Simulation summary

compound	method	remark	Griffith work of fracture to the crystal's plain, relaxed surfaces [J m⁻²]	work of separation of the perfect crystal along the grain boundary planes [J m⁻²]
Σ3 (11 11 -4)/(1 1 16) [1-10] asymmetric tilt GB in bcc W	r²SCAN	not checked against measurements	6.15	8.06